Simulation summary

compound & symmetry & functional & volume [Å³/atom] \\
\hline
In3Al2Ga2P2As5 & Cm & r2SCAN+D3(BJ)-ATM & 24.1 \\